Calculated properties

We ran LAK on r2SCAN geometries on a Ga atom (bonded to 4 O; to 5 O without the defect; 3.76 Å from the defect) at an O vacancy (charge +2; the missing O was bonded to 3 In; nearest metals In at 2.3 Å, In at 2.5 Å, In at 2.8 Å, In at 3.0 Å and In at 3.1 Å) in amorphous In-Ga-Zn oxide (In:Ga:Zn = 4:1:1) (remark: such values missed their lab check; a learned potential made the glass) and found that its ⁷¹Ga quadrupole coupling constant (C_Q) is 15.1 MHz. We ran TASK on interstitial H near the interface of Al2O3 on Al0.25Ga0.75N(0001) (0.9 Å into the Al0.25Ga0.75N from interface 2, the N face, (000-1), of Al0.25Ga0.75N against Al2O3, bonded to 1 N at charge +1, bonded to 2 Al at charge -1) (remark: one site in one model; shallow levels aren't counted; its depth differs with its charge) and found that its charge state with minimum formation energy at the Al0.25Ga0.75N VBM is 1 e and its stable charge q at the Al0.25Ga0.75N conduction-band edge Fermi level position is -1 e. When the gas-phase reaction Si(CH3)4 + CH3SH → Si(CH3)3(SCH3) + CH4 is calculated with transition-state theory with Eckart tunneling on r2SCAN-D4//ωB97X-D3(BJ) (remark: the same calculation in ωB97M-V missed its lab check on rates), the log10 of the high-pressure-limit rate constant (cm³ molecule⁻¹ s⁻¹) at 100 °C is -42.8, the log10 of the high-pressure-limit rate constant (cm³ molecule⁻¹ s⁻¹) at 200 °C is -36.7, the log10 of the high-pressure-limit rate constant (cm³ molecule⁻¹ s⁻¹) at 300 °C is -32.7 and the log10 of the high-pressure-limit rate constant (cm³ molecule⁻¹ s⁻¹) at 400 °C is -29.9. We ran rev-vdW-DF2 on the reaction Rh(CH2CHCH2)(CO)2* → Rh(CH2CCH2)(CO)2* + H* on Si-terminated MnP-type RhSi(011) (axes b < a < c) precovered with 12.6 H per nm² (1.58 nm² cell) (remark: this method missed its lab check on clean surfaces' barriers; the layer rearranges into a higher form than its reference, and a lower one may exist; the barrier may be too low, as DFT didn't follow the whole path) and found that its activation barrier relative to the adsorbed reactant is 1.95 eV, its transition-state level on the energy profile, with the gas-phase reactant as zero is 0.26 eV and its coverage-induced shift of the transition-state energy from its clean-surface value, both relative to the gas phase is 1.28 eV. When the gas-phase dissociative ionization e⁻ + Ta(NMe2)5 → Ta(NMe2)4 + NMe2⁺ (rearranged) + 2 e⁻ is calculated with B2GP-PLYP-D3(BJ)//ωB97X-D3(BJ) (remark: not checked against measurements), the 0 K thermochemical limit for the reaction is 8.78 eV. When gaseous Bi(vinyl) (name: vinylbismuth) is calculated with binary-encounter-Bethe (BEB) theory on G0W0 levels//ωB97X-D3(BJ) (remark: not checked against measurements), the ⟨σ_ion v⟩ for Maxwellian electrons at kT_e = 2 eV is 9.9e-16 m³/s, the ⟨σ_ion v⟩ for Maxwellian electrons at kT_e = 3 eV is 5.5e-15 m³/s, the ⟨σ_ion v⟩ for Maxwellian electrons at kT_e = 5 eV is 2.6e-14 m³/s and the ⟨σ_ion v⟩ for Maxwellian electrons at kT_e = 10 eV is 1e-13 m³/s. When the reaction TaH(NH2)Cp2* → TaHCp2* + NH2* on N-terminated ε-TaN(10-11) is calculated with harmonic transition-state theory on optB88-vdW//rev-vdW-DF2 (remark: the same calculation in rev-vdW-DF2 missed its lab check on barriers; an adsorbate's ring lies on the surface, and has nearly left its metal), the log10(k1/s⁻¹), forward step, T = 200 °C is 4.3, the log10(k1/s⁻¹), forward step, T = 300 °C is 6.0, the log10(k1/s⁻¹), forward step, T = 400 °C is 7.2 and the 300 °C reverse rate constant per site at unit coverages, log10(k/s⁻¹) is -5.8. We ran PBEsol on r2SCAN geometries on Ni on Ir's site in IrSi (Pnma) (remark: not checked against measurements) and found that its solution energy of Ni relative to bulk Ni and bulk Ir is 0.03 eV. We ran HSE06 on r2SCAN geometries on an O atom (neighbours Zn at 1.95 Å (which has 5 O), In at 2.10 Å (6 O), In at 2.22 Å (5 O), In at 2.35 Å (6 O); 2.48 Å from the defect) at interstitial H (charge -1; as H on metal; nearest metals In at 1.9 Å, In at 2.0 Å, Ga at 3.0 Å, Ga at 3.2 Å and In at 3.4 Å) in amorphous In-Ga-Zn oxide (In:Ga:Zn = 2:3:1) (remark: such values missed their lab check; a learned potential made the glass; the structure isn't a minimum in HSE06; usually not the lowest form at this charge) and found that its ¹⁷O NMR quadrupolar coupling parameter C_Q is -1.54 MHz and its electric field gradient asymmetry parameter is 0.07. We ran RPBE//rev-vdW-DF2 on the NbCl5* → NbCl4* + Cl* step on Si-terminated NbSi2(10-12) at a CH3 precoverage of 6.5 nm⁻² (1.53 nm² cell) (remark: the surface itself rearranges; the layer rearranges into a higher form than its reference, and a lower one may exist; may include a further rebuilding of the surface; getting through the layer probably has a higher barrier) and found that its transition-state level on the energy profile, with the gas-phase reactant as zero is 3.06 eV. We ran r2SCAN on the silicon–nitrogen complex (Si_Zn–N_O) in wurtzite ZnO (charge +1, Cs symmetry, local vibrational mode: the 5th highest of 10) (remark: may lie within the host's longitudinal optical band) and found that its kinetic energy distribution (KED) fraction for the N atom in the defect is 0.61, its KE(O)/KE(mode) for O at 1.69 Å from defect Si (maximum over 3 such atoms) is 0.07, its fractional contribution to the mode's kinetic energy from the 2nd largest contributor of 3 oxygen atoms 1.69 Å from the defect's silicon is 0.04, its fraction of the mode's kinetic energy on an O atom 1.69 Å from the defect's Si (3rd largest fraction among 3 such atoms) is 0.03, its kinetic energy distribution (KED) fraction for the Si atom in the defect is 0.03 and its inclination to the c axis of the motion of the nitrogen atom in the defect is 53 deg. When an O atom (bonded to 1 In, 2 Ga and 1 Zn; 3.52 Å from the defect) at an O vacancy (charge 0; the missing O was bonded to 2 In and 1 Ga; nearest metals Ga at 1.5 Å, In at 1.7 Å, In at 2.2 Å, Ga at 3.3 Å and Ga at 3.5 Å) in amorphous In-Ga-Zn oxide (In:Ga:Zn = 1:1:2) is calculated with r2SCAN (remark: not checked against measurements; a learned potential made the glass; with the core hole its sign may differ), the initial-state ΔBE(O 1s) vs. the O mean in the defect-free film is 0.17 eV and the initial-state O 1s core-level binding energy shift relative to the same atom in the defect-free structure is -0.02 eV. When V_O–N complex near the a-ZrO2/a-Al2O3 interface (0.1 Å into the amorphous Al2O3 from interface 1) is calculated with HSE06 (remark: one site in one model; shallow levels aren't counted; the defect moves or rebonds away from this site; includes a wider rearrangement of the stack; a more oxidized form may be more stable; its depth differs with its charge), the stable defect charge at EF − EV = 0, with EV that of a-ZrO2 is 5 e and the stable charge state at the CBM of amorphous ZrO2 is -1 e. We ran rev-vdW-DF2 on C migration toward the Al-terminated (110) face of Al3Ti from below (1.4 C atoms/nm², from its most stable site 2.15 to 5 Å deep to that up to 2.15 Å deep) (remark: not checked against measurements; a whole plane shifted sideways, so it may depend on the slab's size) and found that its Ea (overall, without ZPE) is 1.80 eV, its ΔE_ZPE (transition state minus initial state) is -0.04 eV and its rate prefactor ν at 300 °C is 1e+13 s⁻¹. We ran PBEsol on HSE06 geometries on an indium-on-hafnium substitution in ferroelectric orthorhombic HfO2 (charge -2, spin 1/2, about C1 symmetry, nucleus: O with 2 Hf at 2.03 Å and 1 In at 2.15 Å, 2.15 Å from the atom with the most spin) (remark: this charge is never the stable one; the electron may be partly the host's own) and found that its isotropic hyperfine interaction with the oxygen-17 nucleus is -94.6 MHz, its ¹⁷O dipolar hyperfine coupling T (A∥ = a_iso + 2T) is -8.07 MHz, its nuclear quadrupole coupling constant of ¹⁷O is 1.76 MHz and its atomic spin population (Voronoi partitioning) is 0.067 electrons. We ran ωB97M-V/SMD//B3LYP-D4 on the third intermediate in the aqueous cleavage of the Ge-O bond of Ge(OH)3-OGe(OH)3 (a cluster model of GeO2) by oxalic acid (3 further explicit waters, etchant at 1 mol/L, associative path; at this point: adduct) and found that its bond order (Wiberg) of the Ge–O linkage to the departing fragment is 0.64, its IAO partial charge of the central Ge is 1.70 e and its IAO charge on the leaving O is -0.94 e. When a chlorine interstitial defect in Ni3Si (Pm-3m) (another low site, Cl next to 6 Ni and 2 Si, host Ni displaced off the lattice sites, 1.24 Å from the nearest ideal Ni site) is calculated with r2SCAN+rVV10 on rescaled r2SCAN geometries (remark: not checked against measurements; the small cell strains the interstitial, raising its energy), the energy relative to the most stable r2SCAN site (Cl with 6 Ni neighbors) excluding zero-point energy is 0.01 eV. We ran PBEsol on HSE06 geometries on an osmium-on-titanium substitution in rutile TiO2 (P4_2/mnm) (charge -1, spin 1/2, about C2h symmetry, nucleus: O with 3 Ti at 1.95 to 1.96 Å, 4.09 Å from the atom with the most spin, mean of 4 alike) and found that its isotropic hyperfine interaction with the oxygen-17 nucleus is -0.06 MHz, its ¹⁷O dipolar hyperfine coupling T (A∥ = a_iso + 2T) is -0.47 MHz, its nuclear quadrupole coupling constant of ¹⁷O is 1.01 MHz and its atomic spin population (Voronoi partitioning) is 0.003 electrons. We ran optB88-vdW//rev-vdW-DF2 on the reaction Al(CH3)2Cl* → Al(CH3)Cl* + CH3* on Al-terminated θ-CuAl2(001) precovered with 2.2 Me-amd per nm² (1.83 nm² cell, Me-amd: N,N'-dimethylacetamidinate) (remark: the same calculation in rev-vdW-DF2 missed its lab check on clean surfaces' barriers; the layer rearranges into a lower form than its reference; the layer has a lower arrangement that the search missed; the barrier may be too high, as the path starts above the reactants' lowest state; counts from the reactant's rearranged layer; the top may be too high, as its layer is in a higher form than the reactant's) and found that its activation barrier relative to the adsorbed reactant is 1.14 eV. We ran PBEsol (partly with r2SCAN force constants) + T-matrix and Boltzmann transport on a platinum interstitial defect in zinc-blende GeSi (ordered model, neutral, 1e20 defects/cm³, 300 K, relaxation-time approximation) (remark: the same calculation in r2SCAN missed its lab check; may not be converged in the phonon mesh; from a small supercell, whose images affect the defect strongly; the real, disordered material conducts heat much less well; rough, as an atom is too loosely held to be harmonic) and found that its upper cutoff frequency for 50% of the cumulative phonon thermal conductivity is 1.2 THz and its phonon MFP Λ at κ_cum/κL = 50% is 390 nm. We ran LAK on r2SCAN geometries on an O atom (bonded to 4 In; 3.86 Å from the defect) at interstitial H (charge +1; as a hydroxyl; nearest metals In at 2.4 Å, In at 2.4 Å, In at 2.5 Å, In at 2.7 Å and In at 3.5 Å) in amorphous form of In2O3 (remark: such values missed their lab check; a learned potential made the glass; the structure isn't a minimum in HSE06) and found that its ¹⁷O NMR quadrupolar coupling parameter C_Q is 3.28 MHz. We ran HSE06 on Te on As's site in Ga7AlAs8 (F-43m) (an ordered alloy, on the 16e site with 4 Ga neighbours at a mean 2.46 Å, with the pure elements as reservoirs) (remark: not checked against measurements) and found that its formation energy with the Fermi level at midgap is 0.38 eV, its favored charge state for the Fermi level at the gap center is 1 e and its E_form at the VBM (q = +1) is -0.36 eV. When the reaction GeH4(g) + H* → GeH3* + H2(g) (exchange with a surface group; the molecule's H atom bonds to the surface group's H atom, and the rest of the molecule stays on the surface) at a surface N adatom on AlN (0001) growth surface, 2×2, with N adatoms and H surface coverage (1.00 nm² cell) is calculated with HSE06-D3(BJ)//r2SCAN+rVV10 (remark: not checked against measurements), the activation barrier relative to the adsorbed state is 2.76 eV, the ΔE‡ measured from the infinitely separated reactants is 2.41 eV and the overall energy barrier including desorption (largest rise from any state to a later one) is 2.76 eV. We ran optB88-vdW//rev-vdW-DF2 on IrF5* → IrF4* + F* on Ir(100) (remark: the same calculation in rev-vdW-DF2 missed its lab check) and found that its activation barrier relative to the adsorbed reactant is 0.36 eV.